DFT results

## CsLiSeO<sub>4</sub> in F-43m
HSE06 results
calculated smallest direct gap: 6.148 eV